First-principles data

substitutional Ti on the Hf site in freestanding 1T-HfSe2 monolayer was studied in rev-vdW-DF2 (remark: not checked against measurements), where its formation energy when neutral (from hcp Ti and hcp Hf) equals 0.75 eV.

An O atom (bonded to 1 In, 1 Ga and 1 Zn at 1.85 to 2.07 Å) in non-crystalline InGaZnO4 formed by cooling at 3 kelvin per picosecond (quenched, defect-free, sample ID 3) was studied in LAK on r2SCAN geometries (remark: such values missed their lab check; a learned potential made the glass), where its ¹⁷O quadrupole coupling constant (C_Q) equals 4.84 MHz.

Within HSE06, N occupying the oxygen site in amorphous 1:2:1 In-Ga-Zn oxide (O site with O–Ga bonds of 1.82, 1.85 and 2.09 Å before defect formation, εF at the CBM, μ = ½E(N2) and ½E(O2)) (remark: a learned potential made the glass; not checked against measurements, and a related check on crystals missed; one site in one model; includes a lasting rearrangement of the glass) is found to have an E_f (q = +1) of 4.55 eV.

Within r2SCAN+rVV10, the reaction N-H* + Mo(NtBu)2(NMe2)2 → N-Mo(NtBu)2(NMe2)* + HNMe2 (first ligand exchange) on (0001) surface of β-Si3N4 covered by 6.0 NH2 and 6.0 NH per nm² (1.50 nm² supercell) (remark: not checked against measurements; includes a rearrangement after desorption) is found to have an energy of desorption of the gaseous product of -0.12 eV.

Yb-doped wurtzite AlN with Yb on 16.7% of cation sites (zero external stress, random alloy modelled by one Al40Yb8N48 SQS) was studied in r2SCAN+rVV10, where its mean Z* of Al normal to the c axis equals 2.58 e, its mean Z*zz of Al (z ∥ c) equals 2.70 e, its mean Z* of Yb normal to the c axis equals 2.94 e, its mean Z*zz of Yb (z ∥ c) equals 3.23 e, its mean Z* of N normal to the c axis equals -2.64 e and its mean Z*zz of N (z ∥ c) equals -2.79 e.

A C atom (in CH3Al; bonded to 3 H and Al) of reacted AlMe3 (split into CH3Al (on W) and 2 × CH3 (on W)) on bare (110)-oriented tungsten surface (at a coverage of 0.88/nm²) was studied in r2SCAN on r2SCAN+rVV10 geometries (remark: other products may be lower), where its Bader effective charge of carbon in the ground state equals -0.71 e, its Bader atomic charge q(C) in the core-hole final state, hole charge counted equals -1.37 e and its number of electrons gained by the adsorbate on core-hole formation from Bader analysis, which overestimates the charge transfer equals 0.92.

Within r²SCAN, a free-standing 1.13 nm thick (110) film of CoSi2 (Fm-3m) (6 atomic layers, with 5 F atoms/nm² adsorbed in an ordered layer on the top face, 300 K, current along [001]) (remark: not checked against measurements) is found to have a width-normalized ballistic conductance of 5.69 G₀/nm, a ballistic Landauer conductance per cross-sectional area G/A of 0.391 ×10¹⁵ S/m², a specific ballistic conductance (G/A) divided by its bulk value of 0.493, a (σ/τ)/(σ/τ)_bulk at equal constant τ of 0.190 and a ballistic conductance normalized to the clean-film value in the same crystallographic direction of 1.04.

conversion of the ring species cyclo[CH(CH3)CH2CH2CH2CH2]* to cyclo[C(CH3)CH2CH2CH2CH2]* with release of H* onto Ir(211) was studied in r2SCAN+rVV10//rev-vdW-DF2 (remark: not checked against measurements), where its reaction energy for separately adsorbed reactants and products equals -0.89 eV.

tungsten disilicide (I4/mmm) (C11b-type, [001] compression, transverse and shear stresses relaxed) was studied in RPBE (remark: past the first instability in r2SCAN), where its compressive true stress σ_true at 30% compressive strain equals 435.9 GPa.

Within harmonic transition-state theory on r2SCAN+rVV10//rev-vdW-DF2, the reaction CHCHCHCHCHCHO* + O* → CHCHCHCHCHCO* + OH* on Rh(111) (remark: the same calculation in rev-vdW-DF2 missed its lab check on barriers; the slab's lower magnetic state isn't used) is found to have a log10 of the forward reaction rate per site in s⁻¹ at unit coverages and 200 °C of -2.4, a log10 of the forward reaction rate per site in s⁻¹ at unit coverages and 300 °C of 0.3, a log10 of the forward reaction rate per site in s⁻¹ at unit coverages and 400 °C of 2.3 and a log10 of the reverse reaction rate per site in s⁻¹ at unit coverages and 300 °C of -1.0.

the reaction AlH(CH3)2* → Al(CH3)2* + H* on Al-terminated θ-CuAl2(001) precovered with 2.2 acac per nm² (1.83 nm² cell, acac: acetylacetonate) was studied in harmonic transition-state theory on r2SCAN+rVV10//rev-vdW-DF2 (remark: the same calculation in rev-vdW-DF2 missed its lab check on clean surfaces' barriers; the layer has a lower arrangement that the search missed; the surface itself rearranges; counts from the reactant's rearranged layer), where its log10 of the probability of reaction per impinging gas molecule at 300 °C, provided the layer does not block it equals 0.0.

Within optB88-vdW//rev-vdW-DF2, Ni(CO)4 adsorbed on Al/Ni-terminated NiAl(110) (remark: the same calculation in rev-vdW-DF2 missed its lab check on binding energies) is found to have an adsorption free energy in the harmonic approximation at 200 °C and 10 Pa of 0.72 eV, an adsorption free energy in the harmonic approximation at 300 °C and 10 Pa of 0.98 eV and an adsorption free energy in the harmonic approximation at 400 °C and 10 Pa of 1.23 eV.